Simulation summary

(111) face of TiN with a complete NH adlayer in the bulk-continuation nitrogen sites, reaction N-H* + HfCp(NMe2)3 → N-Hf(C5H5)(NMe2)2* + HNMe2 (HfCp(NMe2)3 = (cyclopentadienyl)tris(dimethylamido)hafnium), 0.93 nm² supercell, gas pressure 10 Pa by transition-state theory on r2SCAN+rVV10 (remark: this method missed its lab check on sticking probabilities; a higher saddle may lie on the way; crowded by its periodic images; the saddle covers only part of the step) -> log10 of the net turnover frequency in s⁻¹ at 150 °C, neglecting competing reactions -15.4, log10 of the net turnover frequency in s⁻¹ at 250 °C, neglecting competing reactions -13.5, log10 of the net turnover frequency in s⁻¹ at 350 °C, neglecting competing reactions -12.2, log10 of the net turnover frequency in s⁻¹ at 450 °C, neglecting competing reactions -11.3
Mo(110)-(2×1)-O (0.5 ML, threefold hollow sites), reaction [C4H9S]* + MoCl5 → Cl* + [C4H9S]MoCl4* at a full inhibitor layer of butanethiol (bound by BuSH → C4H9S* + ½ H2; 5.0 per nm²), less one molecule per cell,, supercell area of 1.82 nm² by r2SCAN+rVV10 (remark: not checked against measurements; the reference layer relaxed to a lower form; the top may be a constrained point on the way into the layer) -> TS energy relative to separated reactants -1.43 eV